DFT results

Task: estimate the MACE-MPA-0+D3(BJ) (machine-learned potential) result for Mn substituting for Ge in MgGeP2 (I-42d) (1 in 8).
Answer: substitution energy E_sub 0.67 eV

Task: estimate the DFT-r2SCAN result for Sn_P in BaFe2P2O8 (#148) (12.5% Sn-doped).
Answer: lattice parameter a 4.891 Å, c 23.77 Å, average bond length at the dopant site (4 nearest neighbors) 1.940 Å and relative variation of the volume per atom 2.803 %

Q: What does HISS give for the (100) surface of Rh3Pt7 (#12) (20.6 Å thick)?
A: The vacuum work function is 4.87 eV.

Q: What does r²SCAN+rVV10 give for NaLiZnO2 (#12)?
A: The calculated largest eigenvalue gap in the neighborhood of the Fermi level is 2.267 eV and the calculated energy separation between the highest filled and lowest empty states is 2.267 eV.

Task: estimate the DFT-PBEsol result for Ti substituting for Mo in MoAl5 (P6322) (1 in 6).
Answer: mean density of states in a window of roughly ±0.4 eV centred on E_F 0.290 states/eV per atom

Q: What does DFT-r2SCAN give for GaAl4InP3Sb3 (#6)?
A: The crystallographic density D_x is 4.089 g/cm³, the average nearest-neighbor distance ⟨d_NN⟩ is 2.474 Å, the lattice parameter a is 5.847 Å, the cell parameter along the b axis is 4.160 Å, the c is 12.53 Å and the cell angle beta (conventional cell) is 90.18 °.

Task: estimate the DFT-r2SCAN result for Sc6As2S (#12).
Answer: mean density of states in a window of roughly ±0.4 eV centred on E_F 0.837 states/eV per atom, arithmetic mean of the Voigt and Reuss shear moduli 54.06 GPa, Young's modulus (Voigt–Reuss–Hill average) 133.3 GPa, ν (Hill average) 0.233, polycrystalline longitudinal elastic wave velocity v_l 6.161 km s⁻¹ and aggregate shear-wave velocity V_S 3.634 km s⁻¹

Q: What does DFT (LDA) give for the (10-10) surface of Al2GaB3N6 (#157) (12.8 Å thick)?
A: The ionization potential is 5.27 eV.